First-principles data

Ti$_5$V$_2$C$_2$N$_5$ (R3m), under biaxial strain of +1.5% in the (0001) plane / DFT-PBE / lattice parameter along the a axis: 3.042 Å / c-axis lattice parameter: 50.71 Å / density: 5.338 g cm⁻³ / avg. NN distance r$_{NN}$: 2.118 Å / shortest N–neighbor distance in the first coordination shell: 2.100 Å / longest N–neighbour distance in the first coordination sphere: 2.174 Å